compound & symmetry & case & experiment & method & remark & result \\
\hline
1T-tantalum disulfide & - & - & TaS2 (phase not stated): formation enthalpy = -354 kJ/mol (298.15 K) & r²SCAN+rVV10 & - & E$_{form}$ -1.19 eV/atom \\
Mg$_{3}$Al$_{14}$O$_{24}$ & No. 8 & Be substitutional on Al (BeAl), lattice site 2a (0.67 0 0.67), growth environment most favourable for its incorporation & - & r²SCAN with HSE06 band edges & further charges may be stable & energy of defect formation with the Fermi level at the gap centre 0.27 eV \\
olivine-type Mg$_{2}$SiSe$_{4}$ & - & Al substitutional on Si (AlSi), under the most favorable growth conditions for the defect & - & r²SCAN with HSE06 band edges & further charges may be stable & energy of defect formation with the Fermi level at the gap centre -0.19 eV \\
silver chromium thiophosphate & No. 13 & (010)-oriented surface, outermost layer Ag, subsurface 2 S & - & r²SCAN+rVV10 & - & surface energy per unit area 0.40 J/m2 \\
HfZrCN & No. 160 & (0001)-oriented surface, outermost layer N, subsurface Hf and, on the other side, outermost layer Zr, subsurface C & - & DFT (r2SCAN) & - & surface energy averaged over both terminations 3.54 J/m2; mean tensile surface stress averaged over in-plane directions -3.0 N/m \\
arsenic triselenide & No. 2 & native As interstitial (As$_\text{i}$) & - & DD-RSH-CAM & - & transition level ε(1+/0) measured from the VBM 1.14 eV; transition level ε(1+/0) measured down from the CBM 1.01 eV; transition level ε(0/1−) measured from the VBM 1.25 eV; transition level ε(0/1−) measured down from the CBM 0.89 eV \\
tungsten sulfoselenide & No. 187 & Re substitutional on W (ReW), 1d (1/3, 2/3, z) with z = 0.5, growth limit where the defect's ΔH$_{f}$ is lowest & - & r²SCAN+rVV10 with HSE06 band edges & - & formation energy (charge +1, Fermi level at VBM) -0.27 eV; formation energy (charge 0, Fermi level at VBM) 0.86 eV \\
monoclinic hafnium oxide & - & Lu–Li defect pair (Lu$_\text{Hf}$–Li$_\text{i}$) & - & hybrid DFT (HSE06) & some electrons of Lu_Hf–Li_i(-1) may be the host's own; some electrons of Lu_Hf–Li_i(-2) may be the host's own & transition level ε(1−/2−) measured from the VBM 5.60 eV; transition level ε(1−/2−) measured down from the CBM 0.09 eV \\
wurtzite beryllium oxide & - & interstitial Ni (Ni$_\text{i}$) diffusion, charge state 0 & - & hybrid DFT (HSE06) & - & migration barrier within the (0 0 1) plane 0.43 eV \\
Ba$_{2}$CuF$_{6}$ & No. 64 & (311)-oriented surface, outermost layer F, subsurface 2 F & - & DFT (r2SCAN) & - & surface relaxation Δz of the outer F atoms (relative to the slab center, outward positive) -0.29 Å \\
calcium fluoride & No. 225 & Cu interstitial (Cu$_\text{i}$) & - & r²SCAN with HSE06 band edges & - & emission FWHM at 300 K for electron capture in charge state +2 0.90 eV \\
Bi2Si2O7 & C2/m & (110) surface, ending in O over O and Bi & - & DFT (r2SCAN) & - & surface energy per unit area 0.67 J/m2 \\
Mg$_{3}$BiN & No. 221 & native Bi interstitial (Bi$_\text{i}$) & - & r²SCAN with HSE06 band edges & further charges may be stable & PL band width W(300 K) for hole capture by the +2 state 0.30 eV \\
La$_{2}$GaN$_{3}$ & No. 15 & - & La2GaN3 (phase not stated): density = 6.97 g/cm³ (167 K, calculated from X-ray cell) & DFT (r2SCAN) & - & energy above the convex hull 0.0 meV/atom; cohesive energy E$_{c}$ 5.44 eV/atom; ρ 6.92 g cm⁻³ \\
AgCuCdSiTe$_{4}$ & No. 82 & Pm substitutional on Cd (PmCd), under the most favorable growth conditions for the defect & - & r²SCAN+rVV10 with HSE06 band edges & - & formation energy (charge +1, Fermi level at VBM) 1.34 eV; formation energy (charge 0, Fermi level at VBM) 2.46 eV \\
zinc metavanadate & No. 60 & vanadium antisite on the Zn site & - & r²SCAN with HSE06 band edges & further charges may be stable & PL band width W(300 K) for hole capture by the +2 state 0.59 eV \\